DFT results

O vacancy with added H near the interface of SiO2 on 4H-SiC(11-20), 0.6 Å deep in a-SiO2, measured from interface 1
functional: TASK
remark: one site in one model; the passivant doesn't stay bonded at the defect; the same calculation in HSE06 missed its lab check
Et − Ev (+1/-1), 4H-SiC: 1.04 eV

near-interface V_O at the 4H-SiC(0001)/Al2O3 interface, 0.5 Å into the amorphous Al2O3 from interface 2, the C face, (000-1), of 4H-SiC against Al2O3, at a site bonded to 1 Al + 1 C
functional: TASK
remark: one site in one model; one charge is only metastable; the same calculation in HSE06 missed its lab check
Et − Ev (+1/0), 4H-SiC: -0.48 eV